one O atom on an unsupported h-BN monolayer with a 21.8° misorientation tilt boundary of five- and seven-membered rings bearing B–B bonds, relaxed defect not equivalent on both faces, the upper face chosen by convention by r2SCAN+rVV10 (remark: r2SCAN+rVV10 missed the one such barrier measured; bonds of the sheet break open) → energy of the membrane-crossing transition state relative to the separated atom and sheet -4.77 eV, energy at the through-sheet transition state with respect to half an O2 molecule -1.97 eV, energy relative to an adatom on the pristine sheet, at the transition state for passing through -3.23 eV
Cs single atom on a free-standing 1H-TaS2 monolayer with a single O-for-S substitution in the top S layer, saddle-point geometry for through-sheet diffusion by rev-vdW-DF2 → height relative to the layer mid-plane (negative below) -0.16 angstrom, atoms-in-molecules (AIM) charge on Cs 0.68 e, Hirshfeld spin moment of Cs 0.00 μ_B, total spin moment M_tot 0.0 μ_B, d_min(Cs–O) 2.67 angstrom, d_min(Cs–S) 2.91 angstrom